Task: estimate the DFT-r2SCAN result for Ni2Al3 (P-3m1) (D513 structure, in tension along [0001], other stresses relaxed).
Answer: lowest phonon frequency (over a small supercell's wavevectors without the translations, negative if imaginary, at 17.5% tensile strain) 1.97 THz

Task: estimate the DFT-r2SCAN result for CdS (cadmium sulphide) (No. 186) (wurtzite phase, under pure shear stress on the (0001) plane in the [1-100] direction).
Answer: lowest phonon frequency (over a small supercell's wavevectors without the translations, negative if imaginary, at 24.5% shear strain) 0.58 THz

Task: estimate the DFT-r2SCAN result for Ru (ruthenium) (No. 194) (under (0001)[2-1-10] shear, all other stress components relaxed) (remark: past the first instability in r2SCAN).
Answer: lowest phonon frequency (over a small supercell's wavevectors without the translations, negative if imaginary, at 10.5% shear strain) -2.34 THz and lowest phonon frequency (over a small supercell's wavevectors without the translations, negative if imaginary, at 14% shear strain) -4.37 THz

Task: estimate the DFT-r2SCAN result for ZnS (P63mc) (wurtzite structure, in tension along [0001], other stresses relaxed).
Answer: lowest phonon frequency (over a small supercell's wavevectors without the translations, negative if imaginary, at 12.5% tensile strain) 1.74 THz

Q: What does DFT-PBEsol give for CoFe (equiatomic iron-cobalt) (No. 221) (stretched along [110], otherwise unconstrained) (remark: past the first instability in PBEsol)?
A: The lowest phonon frequency (over a small supercell's wavevectors without the translations, negative if imaginary, at 15% tensile strain) is -0.71 THz and the lowest phonon frequency (over a small supercell's wavevectors without the translations, negative if imaginary, at 22.5% tensile strain) is -4.19 THz.

Task: estimate the DFT-r2SCAN result for TiAl (titanium aluminide) (No. 123) (L1₀ lattice, pulled along [100], remaining stresses relaxed) (remark: run without spin, though a magnetic state lies lower at the highest stress; past the first instability in r2SCAN).
Answer: lowest phonon frequency (over a small supercell's wavevectors without the translations, negative if imaginary, at 15% tensile strain) -1.36 THz

Q: What does DFT-r2SCAN give for InP (indium phosphide) (No. 186) (wurtzite, uniaxial tension along [0001], all other stress components relaxed)?
A: The lowest phonon frequency (over a small supercell's wavevectors without the translations, negative if imaginary, at 15% tensile strain) is 1.38 THz.

Task: estimate the DFT-r2SCAN result for BAs (boron arsenide) (No. 216) (under (001)[100] shear, all other stress components relaxed).
Answer: lowest phonon frequency (over a small supercell's wavevectors without the translations, negative if imaginary, at 35% shear strain) 3.61 THz